r2SCAN+D3(BJ) run on C4Cl3CoO4Si (space group R3) finished: mean electron mass = 6.69 m_e
GLLB-SC run on wurtzite ZnTe (space group P6_3mc), +1% uniaxial strain along [11-20] finished: mean electron mass = 0.10 m_e; vs measured: unstrained ZnTe (cubic, F-43m): electron mass = 0.122 m_e
DFT (PBEsol) run on orthorhombic TlNa2Bi (space group Pmmn) (remark: doubtful: the gap is so narrow that the bands may be inverted) finished: mean electron mass = 0.13 m_e
r2SCAN+rVV10 run on NiPS3 (space group C2/m) (remark: doubtful) finished: mean electron mass = 1.76 m_e
HSE06 hybrid DFT run on hexagonal KTaSe2 (space group P6_3/mmc) finished: mean electron mass = 0.62 m_e
DFT (PBEsol) run on rhombohedral Cd4STe3 (space group R3m) (remark: doubtful: the gap is so narrow that the bands may be inverted) finished: mean electron mass = 0.05 m_e
r2SCAN+D3(BJ) run on tetragonal MgCu2F12 (space group P-4m2) (remark: doubtful) finished: mean electron mass = 0.75 m_e
DFT (PBEsol) run on CsCdBiBr6 (space group P-31c) finished: mean electron mass = 0.96 m_e
r2SCAN meta-GGA run on Pb2NbIrO6 (space group Fm-3m), on the lattice of Ba2NbIrO6 finished: mean electron mass = 0.29 m_e
r2SCAN meta-GGA run on InVO4-V (remark: doubtful) finished: mean electron mass = 2.84 m_e
r2SCAN meta-GGA run on cubic K2SnBr6 (space group Fm-3m), on the lattice of K2SnCl6 finished: mean electron mass = 0.24 m_e
EV93 run on rhombohedral Sn3Cd2S5 (space group R3m) finished: mean electron mass = 0.31 m_e
DFT-LDA run on monoclinic CsAlS2 (space group C2/c), -1.5% uniaxial strain along [010] finished: mean electron mass = 0.31 m_e
DFT (PBEsol) run on orthorhombic Zn2OCl2 (space group Fddd), +0.5% uniaxial strain along [001] finished: mean electron mass = 0.30 m_e
DFT-LDA run on orthorhombic Mg3STe2 (space group Imm2) finished: mean electron mass = 0.19 m_e
r2SCAN+D3(BJ) run on monoclinic InSeS (space group P2_1/c) finished: mean electron mass = 0.46 m_e
HSE06 hybrid DFT run on rhombohedral RbNa2Cu3P2 (space group R-3m) finished: mean electron mass = 0.33 m_e
DFT (PBEsol) run on tetragonal GdHgAsO (space group P4/nmm) (remark: doubtful: the gap is so narrow that the bands may be inverted) finished: mean electron mass = 0.09 m_e
HSE06 hybrid DFT run on monoclinic Al7N2P2As3 (space group Cm) (remark: doubtful) finished: mean electron mass = 0.31 m_e
r2SCAN+rVV10 run on La2SeO5 (space group Aem2) (remark: doubtful) finished: mean electron mass = 2.85 m_e
rev-vdW-DF2 run on ZrSnPtS6 (space group P3m1), +1% biaxial strain in the (0001) plane, other dimensions held finished: mean electron mass = 0.54 m_e
r2SCAN meta-GGA run on monoclinic SrPb5Te6 (space group C2/m), -1.5% biaxial strain in the (001) plane finished: mean electron mass = 0.17 m_e
r2SCAN meta-GGA run on trigonal AgGaS2 (space group P3m1), +3% uniaxial strain along [11-20] (remark: doubtful: the cells may differ in a second way, such as a distortion that only some of them made, so their differences needn't come from the stated change) finished: mean electron mass = 0.47 m_e
DFT-LDA run on monoclinic Al2SeSCl2 (space group Pm), +1.2% uniaxial strain along [010] finished: mean electron mass = 0.38 m_e
r2SCAN meta-GGA run on CaB4O7 (space group Cmcm), +1.2% biaxial strain in the (001) plane finished: mean electron mass = 0.79 m_e
r2SCAN meta-GGA run on B-Ta2O5, +1% biaxial strain in the (100) plane (remark: doubtful) finished: mean electron mass = 1.85 m_e
r2SCAN meta-GGA run on triclinic Ag3AuZn2O8 (space group P-1) finished: mean electron mass = 1.00 m_e
DFT (PBEsol) run on orthorhombic Al2TiO5 (space group Pnnm) finished: mean electron mass = 2.02 m_e
SCAN+rVV10 run on monoclinic C3H8ClNO4 (space group P2_1/c) finished: mean electron mass = 1.19 m_e
optB88-vdW run on monoclinic C5H4N2O2 (space group P2_1/m), -2% uniaxial strain along [010] (remark: doubtful: the result may have an error that comes from the set-up or the analysis) finished: mean electron mass = 3.31 m_e
DFT (PBEsol) run on BaAl2Hf2O8 (space group P-3), on the lattice of BaAl2Ti2O8 finished: mean electron mass = 0.49 m_e
r2SCAN meta-GGA run on orthorhombic HfO2 (space group Pbcn), -1.5% uniaxial strain along [001] finished: mean electron mass = 1.01 m_e